DFT results

- BiSbS4 [P1, #1], P1 order with 50% unlike pairs: r2SCAN+D3(BJ) energy relative to the Cm order 1.607 meV/atom
- HgLi2SiSe3Te [P1, #1], P1 order with 50% unlike pairs: r2SCANh (remark: doubtful: it includes the strain energy of another functional's geometry) energy relative to the Cm order 6.736 meV/atom